Simulation summary

Crystal  System  Functional  Remark  Passivation reaction energy (negative if exothermic) exchanging atoms with Ge and α-Ga (Fermi level at mid-gap of GaAs) [eV]
Ga dangling bond (backed by two As and one O) with Ge in place of the Ga near the interface of Al2O3 on Ga-terminated GaAs(001)  0.7 Å into the GaAs from interface 1, the upper cation-terminated (001) face of GaAs against Al2O3  HSE06  one site in one model; a hybrid's energy for a metal is a doubtful reference; not checked against measurements  0.65